(1 1 1) CrB-type nickel monoboride surface by r2SCAN (remark: on (111), nearest to B) -> E_ads(dissociated H2, adjacent fragments, r2SCAN) -0.79 eV